According to BEEF-vdW, a neutral vacancy on the Zn sublattice in intermetallic Y2ZnAl (space group Amm2) (vs. pure elements, 24 atoms/cell) (remark: doubtful: it includes the strain energy of another functional's geometry) has a defect formation energy of 1.72 eV.